* half-Heusler ZrRhSb, +0.5% biaxial strain in the (110) plane: PET-MAD-S 1.6 (machine-learned potential) strain energy per atom 0.758 meV atom⁻¹, ⟨σ_∥⟩ (tension positive) 1.153 GPa